NiTaO₄(110) surface (I4₁md, tetragonal), 4.6 Å thick film / r2SCAN meta-GGA / largest spin moment on one atom 0.918 μB